According to PBEsol ΔSCF on r2SCAN geometries, a Se–vacancy defect pair (Se_S–V_S) in 2H-molybdenum disulfide (2H polytype, at the measured lattice, charge 0, atom: S with 3 Mo at 2.36 to 2.37 Å, 3.2 Å from the defect) (remark: such values missed their lab check, which had only other elements) has a core-level S 2p binding-energy shift (relative to the perfect crystal) of -0.08 eV. At the r2SCAN ΔSCF on HSE06+D3(BJ) geometries level, an S atom (bonded to 3 Mo at 2.36 to 2.37 Å; 3.2 Å from the defect's centre; 1.4 Å into the monolayer MoS2 from the other interface) at an S vacancy (charge -2; spin moment 2 μB; 1.6 Å into the monolayer MoS2 from the interface) in a stack of amorphous Al2O3 film on a monolayer of MoS2 (remark: atoms' shifts narrowly missed their lab check; one small model of the interface; the mean of any spin-split line) shows a core-level S 2p binding-energy shift (relative to the same atom without the defect) of -1.06 eV.